gaseous trimethyl(pyrrolidino)silane (SiMe3(NC4H8)), C atom (bonded to 2 H, N and C; one of 2 alike), gas phase, single molecule
functional: RPBE ΔSCF on r2SCAN+rVV10 geometries
C 1s ionization potential (IP, relative to vacuum, aligned to one experimental line): 290.94 eV
shift in C 1s core ionisation energy relative to carbon attached to 4 H in CH4 gas: 0.10 eV

hydroxylated monoclinic HfO2(-111) surface (2.3 terminal OH/nm², 2.3 bridging OH/nm²), C atom (in C6H15HfN2; bonded to 3 H and C; C-C 1.51 Å) of the adsorbed product of the step O-Hf(NEtMe)3* → O-Hf(NEtMe)(NMeCHMe)* + HNEtMe (earlier: Hf(NEtMe)4 binds at O-H and loses NEtMe as HNEtMe), adsorption density 0.76 nm⁻²
functional: PBEsol ΔSCF on r2SCAN+rVV10 geometries
remark: its lab check passed, but had no case like this; the product may have lower forms
C 1s core-electron binding energy (CEBE) from the adsorbate-free substrate's vacuum level on a scale anchored to one measured line: 289.57 eV

non-crystalline SiO2 carrying 4.1 OH per nm² of surface, C atom (bonded to 3 H and C; C-C 1.53 Å; one of 2 alike) of intact adsorbed Hf(NEtMe)4, adsorption density 0.69 nm⁻²
functional: HSE06 ΔSCF on r2SCAN+rVV10 geometries
remark: its lab check passed, but had no case like this; one small patch, and a learned potential made the glass; the surface is metastable, as it has a lower form; at best metastable, as a reacted form is lower
C 1s core-electron binding energy (CEBE) from the adsorbate-free substrate's vacuum level on a scale anchored to one measured line: 290.40 eV

pristine Ru(0001), C atom (in C9H9O3Ru; bonded to 2 H, C and Ru, and to Ru of the surface) of the adsorbed product of the step Ru(dmbd)(CO)3 → C9H9O3Ru* + H* (Ru(dmbd)(CO)3 dissociates at a C-H bond of one of the diene's methyls; dmbd = 2,3-dimethylbutadiene), adsorption density 0.99 nm⁻²
functional: RPBE ΔSCF on r2SCAN+rVV10 geometries
remark: its lab check passed, but had no case like this; the product may have lower forms
C 1s binding energy (referenced to the Fermi level, calibrated to one measured line): 284.11 eV

pristine TiN(100), C atom (bonded to 3 H and C; 4.3 Å above the adsorbate-free surface's top heavy atom) of intact adsorbed tBuCOOH, adsorption density 0.86 nm⁻²
functional: r2SCAN ΔSCF on r2SCAN+rVV10 geometries
remark: its lab check passed, but had no case like this; at best metastable, as a reacted form is lower; the hole is probably overscreened in this small cell; a charge-transfer final state, so the main line may lie higher
C 1s binding energy (referenced to the Fermi level, calibrated to one measured line): 286.13 eV

hydroxylated α-Al2O3(0001), with 15.3 bridging OH per nm², C atom (in C3H7Cl2Si; bonded to 2 H and 2 C) of the adsorbed product of the step O-H* + Si(nPr)Cl3 → O-Si(nPr)Cl2* + HCl, coverage 0.73 per nm²
functional: HSE06 ΔSCF on r2SCAN+rVV10 geometries
remark: its lab check passed, but had no case like this; the product may have lower forms
C 1s core-electron binding energy (CEBE) from the adsorbate-free substrate's vacuum level on a scale anchored to one measured line: 288.92 eV

pristine Rh(111), C atom (in CO; bonded to O, and to 3 Rh of the surface; one of 2 alike) of reacted dicobalt hexacarbonyl tert-butylacetylene (split into C10H10Co2O4 (on Rh) and 2 × CO (on Rh)), adsorption density 1.01 nm⁻²
functional: r2SCAN ΔSCF on r2SCAN+rVV10 geometries
remark: its lab check passed, but had no case like this; other products may be lower
C 1s binding energy (referenced to the Fermi level, calibrated to one measured line): 285.23 eV

pristine RuAl(110), C atom (bonded to 2 H, N and C; C-N 1.46 Å, C-C 1.52 Å) of intact adsorbed SiH3(NEt2), adsorption density 1.00 nm⁻²
functional: RPBE ΔSCF on r2SCAN+rVV10 geometries
remark: its lab check passed, but had no case like this; at best metastable, as a reacted form is lower
C 1s binding energy (referenced to the Fermi level, calibrated to one measured line): 285.61 eV

clean NiSi(010) (Pnma setting, b the shortest axis), C atom (bonded to H and 2 C, and to Ni of the surface; one of 2 alike) of intact adsorbed MgCp2, adsorption density 0.89 nm⁻²
functional: r2SCAN ΔSCF on r2SCAN+rVV10 geometries
remark: its lab check passed, but had no case like this; the thin slab distorts; the surface is metastable, as it has a lower form; partly dissociated, with a bond stretched by over 18%; at best metastable, as a reacted form is lower
C 1s binding energy (referenced to the Fermi level, calibrated to one measured line): 284.23 eV

β-Si3N4(0001) with 6.0 NH2 and 6.0 NH per nm², C atom (in C4H14N3Zr; bonded to 3 H and N; one of 4 alike) of the adsorbed product of the step N-Zr(NMe2)3* + NH3 → N-Zr(NH2)(NMe2)2* + HNMe2 (earlier: Zr(NMe2)4 binds at N-H and loses NMe2 as HNMe2), coverage 0.67 per nm²
functional: PBEsol ΔSCF on r2SCAN+rVV10 geometries
remark: its lab check passed, but had no case like this; the product may have lower forms
C 1s core-electron binding energy (CEBE) from the adsorbate-free substrate's vacuum level on a scale anchored to one measured line: 289.20 eV

(-111)-oriented monoclinic ZrO2 after surface hydroxylation (4.5 × 10¹⁴ OH/cm² in bridging sites), C atom (in C4H10O3P; bonded to 3 H and C) of reacted BuPO3H2 (split into C4H10O3P (on Zr) and H (on O)), adsorption density 0.75 nm⁻²
functional: HSE06 ΔSCF on r2SCAN+rVV10 geometries
remark: its lab check passed, but had no case like this; other products may be lower
C 1s core-electron binding energy (CEBE) from the adsorbate-free substrate's vacuum level on a scale anchored to one measured line: 289.72 eV

Mo(110)-(2×1)-O (θ = 1/2, 3-fold hollow sites), C atom (in C2H6N; bonded to 3 H and N; C-N 1.47 Å) of reacted Ta(NMe2)5 (split into C8H24N4Ta (on Mo and O) and C2H6N (on Mo)), adsorption density 0.89 nm⁻²
functional: PBEsol ΔSCF on r2SCAN+rVV10 geometries
remark: its lab check passed, but had no case like this; other products may be lower
C 1s binding energy (referenced to the Fermi level, calibrated to one measured line): 285.18 eV

m-phase ZrO2(010) film between TiN(001) contacts with 5.5 added oxygen atoms per square nanometer, added C atom (bonded to 1 N at 1.34 Å, 2 Ti at 1.94 to 2.11 Å and 1 Zr at 2.38 Å; 0.8 Å outside the electrode's outer plane) at C on O's site (0.8 Å outside the electrode's outer plane) in a stack
functional: PBEsol ΔSCF on r2SCAN geometries
remark: atoms' shifts narrowly missed their lab check; one small model of the interface; includes a wider rearrangement of the stack; atoms move off their sites; the oxide's binding energies are probably too high
C 1s binding energy relative to the Fermi level, calibrated to one measured line: 282.83 eV

bare Al(111), C atom (in C2H6In; bonded to 3 H and In; one of 2 alike) of reacted InMe3 (split into C2H6In (on Al) and CH3 (on Al)), coverage 0.91 per nm²
functional: RPBE ΔSCF on r2SCAN+rVV10 geometries
remark: its lab check passed, but had no case like this; other products may be lower
C 1s binding energy (referenced to the Fermi level, calibrated to one measured line): 283.39 eV

OH-terminated anatase TiO2(001) (4.7 terminal OH nm⁻²), C atom (in C2F3O2; bonded to 3 F and C) of the adsorbed product of the step OH* + CF3COOH → O2CCF3* + H2O, adsorption density 0.78 nm⁻²
functional: HSE06 ΔSCF on r2SCAN+rVV10 geometries
remark: its lab check passed, but had no case like this; the real surface's full reconstruction is left out; the product may have lower forms
C 1s core-electron binding energy (CEBE) from the adsorbate-free substrate's vacuum level on a scale anchored to one measured line: 297.89 eV

clean, distorted cubic TaN(100) surface, C atom (bonded to 3 H and Si, and to Ta of the surface) of intact adsorbed SiMe2(NMe2)2, adsorption density 0.65 nm⁻²
functional: RPBE ΔSCF on r2SCAN+rVV10 geometries
remark: its lab check passed, but had no case like this; the thin slab distorts; the surface is metastable, as it has a lower form; partly dissociated, with a bond stretched by over 18%; the slab is probably too thin, so it may be 0.4 eV off
C 1s binding energy (referenced to the Fermi level, calibrated to one measured line): 285.28 eV

2×1-reconstructed Si(100) slab with both atoms of every dimer singly H-terminated, C atom (in C6H18N3Zr; bonded to 3 H and N; one of 6 alike) of the adsorbed product of the step Si-H* + Zr(NMe2)4 → Si-Zr(NMe2)3* + HNMe2, adsorption density 0.85 nm⁻²
functional: r2SCAN ΔSCF on r2SCAN+rVV10 geometries
remark: its lab check passed, but had no case like this; the product may have lower forms
C 1s core-electron binding energy (CEBE) from the adsorbate-free substrate's vacuum level on a scale anchored to one measured line: 290.96 eV

non-crystalline InGaZnO4 carrying 6.9 OH per nm² of surface, C atom (bonded to 2 H, C and Ga; one of 3 alike) of intact adsorbed GaEt3, adsorption density 0.86 nm⁻²
functional: PBEsol ΔSCF on r2SCAN+rVV10 geometries
remark: its lab check passed, but had no case like this; one small patch, and a learned potential made the glass; the surface is metastable, as it has a lower form
C 1s core-electron binding energy (CEBE) from the adsorbate-free substrate's vacuum level on a scale anchored to one measured line: 288.21 eV

SiO2 on diamond(111), mean line of the regular C atoms inside the diamond in a stack
functional: r2SCAN ΔSCF on HSE06 geometries
remark: one small model of the interface
core-level C 1s binding energy (from the valence band maximum of diamond, calibrated to one measured line): 284.87 eV

gaseous N,N'-diisopropylacetamidine (HiPr-amd), C atom (bonded to 2 N and C), isolated molecule
functional: HSE06 ΔSCF on r2SCAN+rVV10 geometries
C 1s ionization potential (IP, relative to vacuum, aligned to one experimental line): 292.04 eV
shift in C 1s core ionisation energy relative to carbon attached to 4 H in CH4 gas: 1.20 eV

(111) surface of iridium with 25% of its fcc hollows occupied by oxygen in a 2×2 superstructure, C atom (bonded to 2 H and 2 C; one of 2 alike) of intact adsorbed BuSH, adsorption density 0.98 nm⁻²
functional: PBEsol ΔSCF on r2SCAN+rVV10 geometries
remark: its lab check passed, but had no case like this; the hole is probably overscreened in this small cell
C 1s binding energy (referenced to the Fermi level, calibrated to one measured line): 284.41 eV

gaseous trimethoxy(methyl)silane (SiMe(OMe)3), C atom (bonded to 3 H and Si), gas phase, single molecule
functional: HSE06 ΔSCF on r2SCAN+rVV10 geometries
C 1s ionization potential (IP, relative to vacuum, aligned to one experimental line): 290.08 eV
shift in C 1s core ionisation energy relative to carbon attached to 4 H in CH4 gas: -0.76 eV

gaseous tetrakis(dimethylamino)silane (Si(NMe2)4), C atom (bonded to 3 H and N; one of 8 alike), gas phase, single molecule
functional: RPBE ΔSCF on r2SCAN+rVV10 geometries
C 1s ionization potential (IP, relative to vacuum, aligned to one experimental line): 290.91 eV
shift in C 1s core ionisation energy relative to carbon attached to 4 H in CH4 gas: 0.07 eV

gaseous pentaethoxoniobium (Nb(OEt)5), C atom (bonded to 3 H and C; one of 5 alike), gas phase, single molecule
functional: HSE06 ΔSCF on r2SCAN+rVV10 geometries
remark: its lab check passed, but lacked some of these elements
C 1s ionization potential (IP, relative to vacuum, aligned to one experimental line): 290.33 eV
shift in C 1s core ionisation energy relative to carbon attached to 4 H in CH4 gas: -0.51 eV

bare C54-TiSi2(001), C atom (bonded to H and 2 C, and to Ti of the surface; one of 3 alike) of intact adsorbed Pt(MeCp)Me3, coverage 0.64 per nm²
functional: PBEsol ΔSCF on r2SCAN+rVV10 geometries
remark: its lab check passed, but had no case like this; the thin slab distorts; the surface is metastable, as it has a lower form; partly dissociated, with a bond stretched by over 18%; at best metastable, as a reacted form is lower
C 1s binding energy (referenced to the Fermi level, calibrated to one measured line): 284.49 eV

gaseous N,N'-diisopropyl-N'',N''-dimethylguanidine (Hguan), C atom (bonded to 3 H and C; C-C 1.52 Å; one of 2 alike), isolated molecule
functional: RPBE ΔSCF on r2SCAN+rVV10 geometries
C 1s ionization potential (IP, relative to vacuum, aligned to one experimental line): 289.85 eV
shift in C 1s core ionisation energy relative to carbon attached to 4 H in CH4 gas: -0.99 eV

pristine W(110), C atom (in C5O5W; bonded to O and W, and to 3 W of the surface; C-O 1.29 Å, C-W 2.12 Å, C-surface W 2.22 to 2.43 Å) of reacted W(CO)6 (split into C5O5W (on W) and CO (on W)), adsorption density 0.88 nm⁻²
functional: PBEsol ΔSCF on r2SCAN+rVV10 geometries
remark: its lab check passed, but had no case like this; other products may be lower
C 1s binding energy (referenced to the Fermi level, calibrated to one measured line): 285.02 eV